crystal & space group & case & functional & result \\
\hline
Ti3Mo3C4N2 & P4mm & - & r²SCAN & energy of formation -0.73 eV per atom \\
In$_{4}$PtPd$_{3}$ & Pm & - & r²SCAN & mean distance from the In site to its 6 nearest neighbours 2.787 Å \\
OsSi$_{4}$P$_{4}$ & P1 & +3% axial strain along [010] at fixed cross-section & r²SCAN & lowest optical phonon at the zone centre (negative if imaginary) 180.8 cm⁻¹; mean electronic relative permittivity 13.22; long-wavelength refractive index (mean over directions) 3.636 \\
Bi$_{4}$In$_{4}$HgSe & R3m & - & r²SCAN & energy of formation -0.12 eV per atom \\